crystal & symmetry & method & total magnetic moment per atom [Bohr magnetons per atom] \\
\hline
NbO$_{2}$Br & #57 & r2SCAN+D4 & 0.00 \\
Cr3Ge & Pm-3n & PBEsol & 0.00 \\